First-principles data

crystal  system  theory  result
[Ga(NH3)2(OH)(H2O)3]²⁺ complex in water  octahedral, singlet  ωB97M-V/SMD//B3LYP-D4 with no outer waters  lowest Wiberg bond order from Ga to ammonia 0.45; highest Wiberg bond order from Ga to ammonia 0.46; WBI of the Ga–O(hydroxide) bond 0.66; lowest Ga–H2O bond order (Wiberg) 0.32; maximum Ga–OH₂ Wiberg bond index 0.33
[Ga(NH3)3(OH)(H2O)2]²⁺ complex in water  octahedral, singlet  ωB97M-V/SMD//B3LYP-D4 with no outer waters  lowest Wiberg bond order from Ga to ammonia 0.43; highest Wiberg bond order from Ga to ammonia 0.44; WBI of the Ga–O(hydroxide) bond 0.65; Ga–O(H2O) WBI 0.30